Computed values

[DFT (r2SCAN)] quartz-type boron orthophosphate: mean Bader atomic volume of boron = 1.1 Å^3, mean Bader atomic volume of phosphorus = 2.6 Å^3, mean Bader atomic volume of oxygen = 13.5 Å^3
[DFT (r2SCAN)] rhombohedral SrLa2Ru (R3m): 4d-projected local density of states at the Fermi level per eV per strontium atom = 0.58, 5d-projected local density of states at the Fermi level per eV per lanthanum atom = 0.45, 4f-projected local density of states at the Fermi level per eV per lanthanum atom = 0.030, 4d-projected local density of states at the Fermi level per eV per ruthenium atom = 0.12
[DFT (r2SCAN)] cubic MnFeCoGe (F-43m): formation energy = -0.08 eV atom⁻¹
[DFT (r2SCAN)] monoclinic BaZnNpO5 (C2/c): calculated Eg^dir = 1.93 eV, calculated E_gap with SO coupling = 1.58 eV
[DFT (r2SCAN)] Sc2MgAu3 (P4/mmm): reflectivity (450 nm) = 40 %, reflectivity (550 nm) = 54 %, reflectivity (633 nm) = 63 %, reflectivity (650 nm) = 64 %
[DFT (r2SCAN)] monoclinic MgZnAl3 (P2_1/m): real dielectric function ε1(633 nm) = -41, imaginary permittivity ε″ at 633 nm = 31
[DFT (r2SCAN)] tetragonal BaSr2Zn3 (P4/mmm): first-neighbor distance r(Sr–Zn) = 3.36 angstrom, first-neighbor distance r(Ba–Zn) = 3.52 angstrom
[r2SCAN+U] BaMnMo2O8 (R-3): ⟨q_Bader⟩(Ba) = 1.68 e, ⟨q_Bader⟩(Mn) = 1.64 e, ⟨q_Bader⟩(Mo) = 2.70 e, ⟨q_Bader⟩(O) = -1.09 e
[r2SCAN+rVV10] triclinic BeSc6Br10 (P-1): volume = 25.8 Å^3/atom
[DFT (r2SCAN)] rhombohedral Rb10Au4Se (R-3m): net spin magnetisation including spin-orbit coupling = 2.93 μB per formula unit
[DFT (r2SCAN)] monoclinic Mg2AlGe (P2_1/m): Im ε_inter at ħω = 3 eV = 20, Im ε_inter at ħω = 5 eV = 4.2
[DFT (r2SCAN)] tetragonal TiGaSb (P4/nmm): L* value = 74, CIELAB red-green coordinate a* = -2, b* = -5, C* (CIELAB color) = 5